First-principles data

monoclinic O2Zr, C–Y complex (C_O–Y_Zr), charge +2, spin 1/2, on the O site with 3 Zr at a mean 2.09 Å, about C1 symmetry, nucleus: Zr with 7 O at 2.10 to 2.23 Å, 2.93 Å from the atom with the most spin; HSE06 (remark: the isotropic part is numerically unsure by about 3 MHz; the isotropic part lacks core polarization); a_iso(⁹¹Zr): -10.8 MHz
ordered Hf0.5Zr0.5O2 (Pc), Ta–vacancy complex (Ta_Hf–V_O), polar orthorhombic phase, Hf and Zr in alternate (001) planes, charge -2, spin 1/2, on the O site with 1 Hf and 2 Zr at a mean 2.11 Å, about C1 symmetry, nucleus: Zr with 6 O at 2.16 to 2.46 Å and 1 Ta at 2.83 Å, 2.83 Å from the atom with the most spin; HSE06 (remark: hardly checked against measurements for such a metal; the isotropic part is numerically unsure by about 3 MHz; the isotropic part lacks core polarization); a_iso(⁹¹Zr): 20.6 MHz